Computed values

According to HSE, an O vacancy with added NH near the interface of amorphous SiO2 on amorphous InGaZnO4 (0.8 Å into the amorphous InGaZnO4 from interface 1) (remark: one site in one model) has a total spin magnetic moment (q = +1) of 1 μB and a peak single-atom spin from Hirshfeld population analysis, on N, in the +1 charge state of 0.78 μB.
According to HSE, a C dangling bond (backed by three Si) near the interface of SiO2 on 4H-SiC(1-100) (1.4 Å into the 4H-SiC from interface 2) (remark: one site in one model) has a total spin magnetic moment (q = 0) of 1 μB, a length of the shortest bond formed by the C atom, with Si, charge state 0 of 1.842 angstrom, a net atomic charge on the C atom from IAO population analysis, charge state 0 of -0.83 e and a peak single-atom spin from Hirshfeld population analysis, on C, in the 0 charge state of 0.60 μB.
According to HSE, V_Si near the SiO2/Si(110) interface (depth 1.0 Å in Si (interface 1), 1 O + 3 Si coordination) (remark: one site in one model) has a total spin magnetic moment (q = +2) of 0.00 μB and a shortest O–Si separation across the vacancy, charge state +2 of 1.65 angstrom.
According to HSE, Mg substituting for Ga, with H added, near the a-Al2O3/a-InGaZnO4 interface (a-InGaZnO4 side of interface 1, d = 2.3 Å) (remark: one site in one model) has a total spin magnetic moment (q = +2) of 0.00 μB.